DFT results

With r²SCAN, we obtain for Ca2NiCuN (space group P4/mmm) a Ca 3d projected DOS at the Fermi level (states/eV per Ca atom) of 0.36, a Ni 3d projected DOS at the Fermi level (states/eV per Ni atom) of 0.40, a Cu 3d projected DOS at the Fermi level (states/eV per Cu atom) of 0.028 and a N 2p projected DOS at the Fermi level (states/eV per N atom) of 0.23.
With r²SCAN, we obtain for tetragonal RhBa2O4 (space group I4/mmm, No. 139) a Ba 5d projected DOS at the Fermi level (states/eV per Ba atom) of 0.057, a Rh 4d projected DOS at the Fermi level (states/eV per Rh atom) of 1.47 and an O 2p projected DOS at the Fermi level (states/eV per O atom) of 0.27.